Calculated properties

We ran DFT-LDA on K2LaBiS4 (P2/m) and found that its calculated band gap Eg is 2.01 eV.
When rhombohedral CaMnSe₂ (R3̄m) is calculated with r2SCAN meta-GGA (remark: not the ground state), the calculated band gap Eg is 1.16 eV.
When rhombohedral Ga₂N (R3̄m) is calculated with r²SCAN+SOC, the calculated band gap Eg is 0.00 eV.
We ran HSE06 hybrid DFT on trigonal Zn₂Cu₂Ca₃P₄ (P3̄m1) and found that its calculated band gap Eg is 0.77 eV.
We ran HISS on orthorhombic Ga₆Ir₂CeLa (Amm2) (+1% biaxial strain parallel to (001)) and found that its calculated band gap Eg is 0.00 eV.
We ran AM05 on rhombohedral Mo₂VHf₂ (R3̄m) (+3.6% [112̄0] uniaxial strain) and found that its calculated band gap Eg is 0.00 eV.
When tetragonal HgPdZr₄ (P4/mmm) is calculated with HSE06 hybrid DFT, the calculated band gap Eg is 0.00 eV.
We ran vdW-DF-cx on Ca2MgNi2 (Immm) and found that its calculated band gap Eg is 0.00 eV.